compound	space group	case	functional	remark	result
Al₂Ir₃La	P6/mmm	193Ir Mössbauer parameters	DFT (r2SCAN)	-	isomer shift against Ir metal (Ir) 0.30 mm/s
YPmCl₃	C2/m	-	r2SCAN+rVV10	4f levels left out	energy above hull 2 meV/atom; density 4.24 g/cm³